r2SCAN, for the best-conducting or the mean polarisation run on monoclinic CuIr2Te4 (P2/m) (remark: above a zero of ε1 at 0.74 eV that is too damped to count) finished: lowest plasmon excitation energy (polarization-averaged or polarized along the best-conducting direction) = 19.75 eV
r2SCAN+rVV10, for the best-conducting or the mean polarisation run on tetragonal TlCu2Se2 (I4/mmm) finished: lowest plasmon excitation energy (polarization-averaged or polarized along the best-conducting direction) = 1.42 eV
PBEsol, for the best-conducting or the mean polarisation run on Ni3InC (Pm-3m), wavelength: 633, thickness: 10 (remark: above a zero of ε1 at 1.26 eV that is too damped to count) finished: lowest plasmon excitation energy (polarization-averaged or polarized along the best-conducting direction) = 14.67 eV
PBEsol, for the best-conducting or the mean polarisation run on hexagonal Ca3Au5 (P-62m), wavelength: 633, thickness: 10 (remark: above a zero of ε1 at 3.10 eV that is too damped to count) finished: lowest plasmon excitation energy (polarization-averaged or polarized along the best-conducting direction) = 9.83 eV
r2SCAN, for the best-conducting or the mean polarisation run on hexagonal CaAu2 (P6/mmm) (remark: above a zero of ε1 at 1.34 eV that is too damped to count) finished: lowest plasmon excitation energy (polarization-averaged or polarized along the best-conducting direction) = 8.31 eV
PBEsol, for the best-conducting or the mean polarisation run on cubic Li2ScBi (Fm-3m), wavelength: 300, thickness: 10 (remark: above a zero of ε1 at 2.28 eV that is too damped to count) finished: lowest plasmon excitation energy (polarization-averaged or polarized along the best-conducting direction) = 13.25 eV
r2SCAN, for the best-conducting or the mean polarisation run on cubic Sc2PdAu (Fm-3m) (remark: above a zero of ε1 at 2.34 eV that is too damped to count) finished: lowest plasmon excitation energy (polarization-averaged or polarized along the best-conducting direction) = 12.09 eV
r2SCAN, for the best-conducting or the mean polarisation run on tetragonal Y2Cu2In (P4/mbm) finished: lowest plasmon excitation energy (polarization-averaged or polarized along the best-conducting direction) = 13.09 eV